Simulation summary

formula & system & theory & remark & result \\
\hline
Ga-site vacancy close to the Al$_{2}$O$_{3}$/In$_{0.5}$Ga$_{0.5}$As(110) interface & 5.0 Å into the In$_{0.5}$Ga$_{0.5}$As from interface 1, the upper (110) face of In$_{0.5}$Ga$_{0.5}$As against Al$_{2}$O$_{3}$, site bonded to 4 As & r2SCAN & one site in one model; a metastable level in HSE06; includes a wider rearrangement of the stack; not converged with the cell's size; the same calculation in HSE06 missed its lab check & trap energy E$_{T}$ − E$_{V}$ for the -2/-3 transition, with respect to the In$_{0.5}$Ga$_{0.5}$As valence band 0.16 eV \\
a P vacancy with added F near the interface of pseudomorphic In0.5Ga0.5As on InP(001) & 2.3 Å into the InP from interface 1 & TASK & one site in one model; one charge is only metastable; includes a wider rearrangement of the stack; the same calculation in HSE06 missed its lab check & trap energy E$_{T}$ − E$_{V}$ for the +1/0 transition, with respect to the In$_{0.5}$Ga$_{0.5}$As valence band -0.10 eV \\